Crystal, Symmetry, Case, Functional, Remark, Result
"initially bare Al(100), after adsorbing 6.3 Br per nm²", -, 1.27 nm² cell, r2SCAN+rVV10, "a rebuilt layer, which a real surface needn't reach", mean Bader charge before the modification (surface Al bonded to 1 Br of the added atoms) 0.00 e; mean Bader charge after the modification (surface Al bonded to 1 Br of the added atoms) 0.44 e; mean length of the intact back bonds to Al before the modification (surface Al bonded to 1 Br of the added atoms) 2.841 Å; mean length of the intact back bonds to Al after the modification (surface Al bonded to 1 Br of the added atoms) 2.947 Å
t-phase Hf₀.₅Zr₀.₅O₂ (space group P42/nmc) with 12.5 cation% La and 6.25 cation% Mo, -, "relaxed lattice parameters and positions (zero stress), one Hf₁₃Zr₁₃La₄Mo₂O₆₄ SQS, no configurational averaging", r2SCAN+rVV10, "this method missed its lab check; the tetragonal cell is distorted, and is tetragonal only on average", energy relative to the polar Pca21 phase -22.0 meV per formula unit
borophosphosilicate glass (BPSG) with 3 B and 2 P atoms per 14 Si atoms (Si₂₈B₆P₄O₇₅ cell), -, "reaction B-O + H2S → B-SH + H-O of one molecule with one B-O bond, attack on B with 3 O ligands, at one bond of length 1.37 Å selected for a low TS, leaving O attached to 1 B and 1 Si at 127° relative to the bond", PBE0-D3(BJ) on r2SCAN+rVV10 geometries, not checked against measurements; the glass is a bond-switching model, energy of the molecule beside the bond before it reacts (relative to the free gas and the empty glass) -0.14 eV
tantalum mononitride, P-6m2, "rhodium diffusion via vacancies, replacing tantalum, with a tantalum-site vacancy as its partner", RPBE on r2SCAN geometries, the same calculation in r2SCAN missed its lab check, activation energy of diffusion at a fixed vacancy concentration 2.55 eV
amorphous SiO2 with 4.1 OH per nm², -, "C atom (in a molecule with no bond to the surface; bonded to H and 2 C; one of 5 alike) of intact adsorbed benzaldehyde, coverage 0.69 per nm²", HSE06 ΔSCF on r2SCAN+rVV10 geometries, "not checked against measurements; one small patch, and a learned potential made the glass; the surface is metastable, as it has a lower form; at best metastable, as a reacted form is lower", "core-level C 1s binding-energy shift (relative to C bonded to H and 2 C in gaseous benzaldehyde, a mean over 5 such atoms) -0.50 eV"
amorphous In-Ga oxide (In:Ga = 1:2), -, "In atom (with a share of the trapped electrons; neighbours O at 2.16, 2.23, 2.31, 2.31 and 2.51 Å; nearest metal Ga at 2.61 Å; 3.75 Å from the defect) at interstitial H (charge -1; as a hydroxyl; nearest metals Ga at 2.3 Å, In at 2.5 Å, In at 2.5 Å, In at 2.8 Å and Ga at 3.1 Å)", r²SCAN, "such values missed their lab check, which had only other elements; a learned potential made the glass; metals trap two of the electrons, and in HSE06 such forms are almost never as stable as charge +1; includes a lasting rearrangement of the glass", quadrupole coupling C_Q of ¹¹⁵In -255 MHz; field-gradient asymmetry η 0.85
O-site F dopant in low-density a-InGaZnO₄ (5.53 g/cc), -, "O site with d(O–Ga) = 1.86 Å, d(O–Zn) = 1.96 Å, d(O–In) = 2.11 Å in the defect-free cell", r²SCAN, a learned potential made the glass; not checked against measurements; one site in one model, "Fermi level, counted upwards from the conduction band minimum, at which the ion takes two electrons and parts into a neutral O vacancy and a distant ion (charge +1) 0.53 eV"
wurtzite gallium(III) nitride, P6₃mc, "substitutional manganese on the gallium site complexed with a vacant nitrogen site (Mn(Ga)–Va(N)), charge +2, spin 3/2, about Cs symmetry, nucleus: Ga with 4 N at 1.93 to 1.98 Å, 3.08 Å from the atom with the most spin, mean of 2 alike", HSE, may be spin-contaminated; the isotropic part lacks core polarization, isotropic ⁶⁹Ga hyperfine coupling a 14.6 MHz; axial ⁶⁹Ga hyperfine coupling b (A∥ = a + 2b) 1.34 MHz
a-HfSiO₄, -, "reaction Hf-O + HBr → Hf-Br + H-O of one molecule with one Hf-O bond, adsorbate-free starting structure, one typical 2.02 Å bond, first shell of the target Hf: 6 O, of the leaving O: 3 Hf at 113° and 147° to the bond", r2SCAN+rVV10, a learned potential made the glass, Bader charge of the attacked Hf 2.65 e; Bader charge of the leaving O -1.32 e
"SiH₃CH₃(ads) → SiH₂CH₃(ads) + H(ads) on CoSi₂(111) (Si termination, Si precoverage 16.1 nm⁻²)", -, lateral cell area: 1.12 nm², rev-vdW-DF2, this method missed its lab check on clean surfaces' barriers; it binds differently on the clean surface, "energy of the transition state less that on the clean surface, both relative to the gas 0.22 eV"
titanium monocarbide, Fm-3m, "Iᵢ diffusion, host C pushed off its site and replaced by I in the relaxed initial state", PBEsol on rescaled r2SCAN geometries, "not checked against measurements; the small cell strains the interstitial, raising its energy; the small cell strains the saddle, raising its energy; a lower path may have been missed", migration barrier for diffusion in three dimensions (without zero-point energy) 5.08 eV; migration barrier for diffusion in three dimensions (with zero-point energy from r2SCAN) 5.07 eV
C, Fd-3m, "Zr on C's site, in its lowest form at each charge", r²SCAN, -, "relaxation volume (charge 0) 16.3 Å³; slope of the formation energy with tensile biaxial strain in the (001) plane (charge 0) -820 meV/%; slope of the formation energy with tensile strain under uniaxial stress along [110] (charge 0, minimum over orientations) -522 meV/%; slope of the formation energy with tensile strain under uniaxial stress along [110] (charge 0, maximum over orientations) -287 meV/%"
Pb impurity at the Σ9 (114)[1-10] symmetric tilt grain boundary in body-centered cubic Mo, -, "Mo substitutional site, 1.3 Å off the boundary plane, 1 solute/0.84 nm²", r²SCAN, this method missed its lab check, segregation energy from a substitutional site in bulk Mo (negative if bound) -0.56 eV
Si₀.₅Ge₀.₅(100)-(2×1):Cl with one Cl per dimer atom, -, "C atom (in C4H10Al; bonded to 2 H, C and Al; one of 2 alike) of reacted AlEt3 (split into C4H10AlCl (with Cl from the slab, with no bond to the surface) and C2H5 (on Si)), at a coverage of 0.82/nm²", r2SCAN ΔSCF on r2SCAN+rVV10 geometries, "its lab check passed, but had no case like this; one random arrangement of the alloy; other products may be lower", "core-level C 1s binding energy (from the vacuum level of the adsorbate-free surface, calibrated to one measured line) 288.35 eV"
"fluorinated monoclinic ZrO₂(-111), with 18.0 F per nm²", -, "etch step HF(g) → F (on 1 Zr) + H (on 1 O), with the surface's Zr-F and Zr-F formed, and O-Zr and Zr-F parted (HF splitting its H-F bond, starting over Zr and O), 1.33 nm² slab model", r2SCAN+rVV10, "not checked against measurements; the surface is metastable, as it has a lower form", adsorption energy before reaction (negative if bound) -0.79 eV; reaction energy (from the separated reactants to the product) -0.02 eV
rocksalt magnesia, -, "substitutional boron on the magnesium site complexed with substitutional boron on the magnesium site (B(Mg)–B(Mg)), charge +2, Ci symmetry, local vibrational mode: the 4th highest of 8, shared by the defect's B and B", r²SCAN, -, "share of the mode's kinetic energy (on one of the defect's two B) 0.38; share of the mode's kinetic energy (on the other of the defect's two B) 0.36; share of the mode's kinetic energy (on an O 1.41 Å from the defect's B, the higher in share of 2 such) 0.05; share of the mode's kinetic energy (on an O 1.41 Å from the defect's B, the lower in share of 2 such) 0.05; share of the mode's kinetic energy (on an O 1.42 Å from the defect's B, the higher in share of 2 such) 0.05; share of the mode's kinetic energy (on an O 1.42 Å from the defect's B, the lower in share of 2 such) 0.05"
"hydroxylated monoclinic HfO₂(-111) surface (2.3 terminal OH/nm², 2.3 bridging OH/nm²)", -, "C atom (in C8H20N2OTa; bonded to 2 H, N and C; one of 2 alike) of the adsorbed product of the step O-Ta(NtBu)(NEt2)2* + H2O → O-Ta(NtBu)(NEt2)(OH)* + HNEt2 (earlier: Ta(NtBu)(NEt2)3 binds at O-H and loses NEt2 as HNEt2), at a coverage of 0.76/nm²", r2SCAN on r2SCAN+rVV10 geometries, the product may have lower forms, "Bader charge of C (ground state) 0.39 e; Bader charge of C (with the core hole, counting its charge) -0.73 e; adsorbate's gain of Bader electrons with the core hole (which overstates the charge transfer) 0.16; range of the initial-state C 1s shifts over the like atoms (highest less lowest) 0.24 eV"
ordered Hf₀.₅Zr₀.₅O₂, Cmmm, "substitutional lithium on the zirconium site (Li(Zr)), each chemical potential set to the energy per atom of the pure element", HSE, a hybrid suits this metal reservoir poorly; not checked against measurements, formation energy with Fermi level in mid gap 6.83 eV; most stable charge with Fermi level in mid gap -3 e; formation energy with Fermi level at valence band top (charge +3) 8.67 eV; formation energy with Fermi level at valence band top (charge +2) 8.99 eV; formation energy with Fermi level at valence band top (charge +1) 9.98 eV; formation energy with Fermi level at valence band top (charge -3) 14.87 eV
amorphous In-Ga-Zn-O (In:Ga:Zn = 1:3:6), -, "Zn atom (bonded to 4 O at 1.94 to 2.06 Å), quenched, defect-free, sample ID 6", LAK on r2SCAN geometries, such values missed their lab check; a learned potential made the glass, quadrupole coupling C_Q of ⁶⁷Zn 26.9 MHz
niobium metal, Im-3m, "cleavage along the (111) plane, interlayer spacing 0.95 Å at the cleavage plane", r²SCAN, r2SCAN probably overstates the clean faces' magnetism, traction (at a rigid opening of 1.05 Å) 29.1 GPa; traction (at a rigid opening of 1.4 Å) 23.6 GPa; traction (at a rigid opening of 1.9 Å) 14.0 GPa; traction (at a rigid opening of 2.6 Å) 7.13 GPa; traction (at a rigid opening of 3.6 Å) 2.63 GPa
amorphous indium-zinc oxide (1:2 In:Zn), -, "O atom (bonded to 4 Zn; 2.85 Å from the defect) at two interstitial H from a split H2 (charge 0; as one H on metal and a hydroxyl; the metals nearest to either H are Zn at 1.6 Å, Zn at 2.4 Å, Zn at 2.4 Å, Zn at 2.5 Å and In at 2.6 Å)", r²SCAN, such values missed their lab check; a learned potential made the glass, quadrupole coupling C_Q of ¹⁷O -2.63 MHz; field-gradient asymmetry η 0.64
amorphous gallium-zinc oxide (1:1 Ga:Zn), -, "O atom (bonded to 2 Ga and 2 Zn; to 1 Ga and 2 Zn without the defect; 1.67 Å from the defect) at an O vacancy holding one H (charge +1; as H on metal; the missing O was bonded to 2 Ga and 1 Zn; nearest metals Ga at 1.6 Å, Ga at 2.0 Å, Zn at 2.5 Å, Zn at 3.1 Å and Zn at 3.3 Å)", r²SCAN, such values missed their lab check; a learned potential made the glass, quadrupole coupling C_Q of ¹⁷O 1.88 MHz; field-gradient asymmetry η 0.11
wurtzite AlN, P63mc, "Sc on Al's site next to a vacancy of N, in its lowest form at each charge", HSE, not checked against measurements, "change in formation energy at a hydrostatic volume change of -1.5% (charge -1, Fermi level at the valence band top) 116 meV; change in formation energy at a hydrostatic volume change of +1.5% (charge -1, Fermi level at the valence band top) -123 meV; change in formation energy at -2% biaxial strain in the (001) plane (charge -1, Fermi level at the valence band top) 406 meV; change in formation energy at +2% biaxial strain in the (001) plane (charge -1, Fermi level at the valence band top) -484 meV; change in formation energy at -1% strain under uniaxial stress along [100] in the most favourable orientation (charge -1, Fermi level at the valence band top) 66 meV; change in formation energy at +1% strain under uniaxial stress along [100] in the most favourable orientation (charge -1, Fermi level at the valence band top) -115 meV"
bare (111)-oriented nickel surface, -, "ordered monolayer of the phosphonic acid C6H7O3P (R-PO(OH)2 → RPO3H* + ½ H2, R = phenyl), packing density 3.21 molecules/nm², 1 per supercell", rev-vdW-DF2, this kind of calculation missed its lab check; such changes were mostly too negative, change in work function on coating -1.62 eV